Calculated properties

AlGa3Se4Te2 (Cm)
functional: r2SCAN
⟨d⟩ from the Al site to its 4 NNs: 2.507 angstrom

Al4N3P (Cm, no. 8)
functional: r2SCAN
⟨d⟩ from the Al site to its 4 NNs: 2.021 angstrom